Within the study of adsorption in HSE06+D4 (starting from r2SCAN's structures), CuMnTeO6 (001) (space group No. 5) is found to have an energy of adsorption of H2O from the D4-corrected HSE06 hybrid functional of -1.15 eV, an energy of adsorption of NH3 from the D4-corrected HSE06 hybrid functional of -1.47 eV and a H2O adsorption energy minus NH3 adsorption energy using HSE06 with Grimme's D4 dispersion correction of 0.32 eV.
RbCa3FeTa3O13 (001) (space group No. 4) was studied in the study of adsorption in HSE06+D4 (starting from r2SCAN's structures), where its energy of adsorption of H2O from the D4-corrected HSE06 hybrid functional equals -0.73 eV.
Within the study of adsorption in HSE06+D4 (starting from r2SCAN's structures), the (001) face of Ba8Pd8O23 (barium palladium oxide) (space group No. 2) is found to have an energy of adsorption of H2O from the D4-corrected HSE06 hybrid functional of -1.03 eV.
Within the study of adsorption in HSE06+D4 (starting from r2SCAN's structures), RbZn2VMoO8 (20-1) (space group No. 14) is found to have an energy of adsorption of H2O from the D4-corrected HSE06 hybrid functional of -0.87 eV, an energy of adsorption of NH3 from the D4-corrected HSE06 hybrid functional of -1.07 eV and a H2O adsorption energy minus NH3 adsorption energy using HSE06 with Grimme's D4 dispersion correction of 0.21 eV.
Within the study of adsorption in HSE06+D4 (starting from r2SCAN's structures), the (100) face of BaSc2Te4 (barium scandium telluride) (space group No. 62) is found to have an energy of adsorption of H2O from the D4-corrected HSE06 hybrid functional of -1.04 eV.
Within the study of adsorption in HSE06+D4 (starting from r2SCAN+rVV10's structures), the (001) face of BaSrBe4N4 (barium strontium beryllium nitride) (space group No. 140) is found to have an energy of adsorption of H2O from the D4-corrected HSE06 hybrid functional of -0.89 eV.
Within the study of adsorption in HSE06+D4 (starting from r2SCAN's structures), the (100) face of GaAl5O9 (gallium aluminum oxide) (space group No. 12) is found to have an energy of adsorption of H2O from the D4-corrected HSE06 hybrid functional of -0.60 eV.
Within the study of adsorption in HSE06+D4 (starting from r2SCAN's structures), the (111) face of CeTh7O16 (cerium thorium oxide) (space group No. 225) (remark: on one of two sides that nearly tie) is found to have an energy of adsorption of H2O from the D4-corrected HSE06 hybrid functional of -0.74 eV.
Within the study of adsorption in HSE06+D4 (starting from r2SCAN's structures), LaMn2AuTe2O12 (001) (space group No. 2) is found to have an energy of adsorption of H2O from the D4-corrected HSE06 hybrid functional of -1.20 eV, an energy of adsorption of NH3 from the D4-corrected HSE06 hybrid functional of -2.00 eV and a H2O adsorption energy minus NH3 adsorption energy using HSE06 with Grimme's D4 dispersion correction of 0.80 eV.